Computed values

A sheet of BiSbSeTe2 in R-3m (2 layers) was studied in rev-vdW-DF2, where its mean electron effective mass equals 0.08 m_e.
triclinic AlBiV2O8 in P-1, No. 2 was studied in DFT-PBEsol (remark: doubtful), where its mean electron effective mass equals 1.90 m_e.
Within vdW-DF-cx, orthorhombic yttrium indate in Pnma, No. 62 is found to have a mean electron effective mass of 0.38 m_e.
rhombohedral La2SeF2Cl2 in R-3m, No. 166 was studied in HISS, where its mean electron effective mass equals 0.60 m_e.
monoclinic ordered BeZnTe1.5S0.5 in Cm, No. 8 was studied in DFT-PBEsol, where its mean electron effective mass equals 0.36 m_e.
Na2LaSbTe2S2 in P2/m was studied in DFT-r2SCAN (remark: doubtful), where its mean electron effective mass equals 0.24 m_e.
tetragonal MgAl2Se4 in I-42m, No. 121 was studied in DFT-r2SCAN, where its mean electron effective mass equals 0.22 m_e.
RaSb2O6 in P-31m was studied in DFT-r2SCAN, where its mean electron effective mass equals 0.39 m_e.
cubic LiBa4Bi3O12 in Im-3m, No. 229 was studied in mBJ, where its mean electron effective mass equals 0.46 m_e.
Within DFT (LDA), BiSbIn2O6 in R3 is found to have a mean electron effective mass of 1.33 m_e.
monoclinic Pb2Ti4O9ClF in Cm, No. 8 was studied in DFT-r2SCAN (remark: doubtful), where its mean electron effective mass equals 2.09 m_e.
Within DFT-HSE06, trigonal SrPb5Te6 in P-31m, No. 162 is found to have a mean electron effective mass of 0.18 m_e.
Within DFT (LDA), monoclinic Mg2Sn2GeO8 in C2/m, No. 12 is found to have a mean electron effective mass of 0.29 m_e.
Within mTASK, tetragonal SrSe3 in P-421m, No. 113 is found to have a mean electron effective mass of 0.70 m_e.
Within DFT-PBEsol, cubic ordered K0.5Rb0.5CdF3 in Fm-3m, No. 225 is found to have a mean electron effective mass of 0.43 m_e.
Within DFT (LDA), hexagonal ordered Ba0.25Sr0.75S in P63/mmc, No. 194 is found to have a mean electron effective mass of 0.53 m_e.
Within r2SCAN+D3(BJ)-ATM, trigonal ordered Na0.5Li0.5TaS2 in P-3m1, No. 164 is found to have a mean electron effective mass of 0.53 m_e.
monoclinic ordered BeGeP0.5As1.5 in C2, No. 5 was studied in GAM, where its mean electron effective mass equals 0.35 m_e.
An ultrathin sheet of rhombohedral MoSSe in R3m, No. 160 (2 monolayers) was studied in DFT (LDA) (remark: doubtful), where its mean electron effective mass equals 0.69 m_e.
monoclinic VTeI in P21/m, No. 11 was studied in DFT (LDA) (remark: doubtful: the gap is so narrow that the bands may be inverted), where its mean electron effective mass equals 1.21 m_e.
Within r2SCAN+D3(BJ), an ultrathin sheet of rhombohedral cadmium(II) iodide in R-3m, No. 166 (4 monolayers) is found to have a mean electron effective mass of 0.55 m_e.
monoclinic Ca5MgTe4S2 in C2/m, No. 12 was studied in r2SCAN+D3(BJ) (remark: doubtful), where its mean electron effective mass equals 0.41 m_e.
Within DFT-r2SCAN, SrPb3Zr4Se12 in Pm is found to have a mean electron effective mass of 0.75 m_e.
Within rev-vdW-DF2, triclinic TaGaOBr2Cl2 in P1, No. 1 (remark: doubtful) is found to have a mean electron effective mass of 0.88 m_e.
monoclinic SrCa2Mg3O6 in C2/m, No. 12 was studied in DFT-PBEsol, where its mean electron effective mass equals 0.35 m_e.
monoclinic ordered Hf0.75Ti0.25S1.25Se0.75 in Cm, No. 8 was studied in r2SCAN+D3(BJ), where its mean electron effective mass equals 0.73 m_e.
tetragonal ordered AgCl0.5I0.5 in I-42d, No. 122 was studied in PBEsol+D3(BJ) (remark: doubtful: it relaxed to a cell whose proportions differ from the given one's by over 8%), where its mean electron effective mass equals 0.21 m_e.
Within DFT (LDA), tetragonal BaCa3Sb2O in I4mm, No. 107 is found to have a mean electron effective mass of 0.14 m_e.
Na5AsO4Te in P4/nmm was studied in HISS, where its mean electron effective mass equals 0.37 m_e.
Within DFT-r2SCAN, orthorhombic strontium metasilicate in Pna21, No. 33 is found to have a mean electron effective mass of 0.51 m_e.
trigonal CaMg2S3 in P-3m1, No. 164 was studied in revTPSS, where its mean electron effective mass equals 0.47 m_e.
tetragonal Rb2OsO4 in I-42m, No. 121 was studied in OFR2, where its mean electron effective mass equals 3.09 m_e.